Computed values

La4PTe3 (space group I4/mmm) by HSE12s (remark: doubtful: it includes the strain energy of another functional's geometry) => structural energy difference relative to the Cmmm form 44.25 meV per atom
U3O8 (triuranium octoxide) (space group Cmmm, orthorhombic), starting from the C222 structure by PBEsol+SOC => structural energy difference relative to the Cmmm form 0.00 meV per atom